Crystal & Space group & Functional & V/N [Å^3/atom] \\
\hline
MgC$_{2}$ & No. 15 & PET-OMAD-S+D3(BJ) (machine-learned potential) & 11.6 \\